Within r²SCAN, MgO6Si2Sr (C2/c, No. 15) is found to have a density of 3.25 g/cm^3.

Within r2SCAN+rVV10, F2O6P2Ti (P-3m1, No. 164) is found to have a density of 2.95 g/cm^3.

Within r²SCAN, As4IrLa2Rh3 (P-4m2, No. 115) is found to have a density of 9.63 g/cm^3.

Within r²SCAN, MgO6PtSr2 (R-3, No. 148) is found to have a density of 6.62 g/cm^3.

Within r²SCAN, CoMnSnTi (F-43m, No. 216) is found to have a density of 7.71 g/cm^3.

Bi2CrO6 (Aea2, No. 41) was studied in r²SCAN, where its density equals 7.55 g/cm^3.

Within r²SCAN, AgCuO4Pd (Imma, No. 74) is found to have a density of 6.86 g/cm^3.

Within r²SCAN, YCo3ZnB (P6/mmm) is found to have a density of 7.44 g/cm^3.

Within r²SCAN, GaPtSrZn2 (Imm2, No. 44) is found to have a density of 8.06 g/cm^3.

Within r²SCAN, CsNH2SO3 (caesium sulfamate) (Pnma, No. 62) is found to have a density of 3.16 g/cm^3.

Within r²SCAN, Ga2HfRh3 (P-3m1, No. 164) (remark: elastically unstable) is found to have a density of 11.8 g/cm^3.

TiV4Ir5 (Pmma) was studied in r²SCAN, where its density equals 14.5 g/cm^3.